First-principles data

Calculations on Hf₃Ge₃N₈ in R3, No. 146 with GGA-PBE yield a computed largest energy gap near the Fermi level of 1.145 eV and a computed HOMO-LUMO energy gap ΔE_HL of 1.145 eV.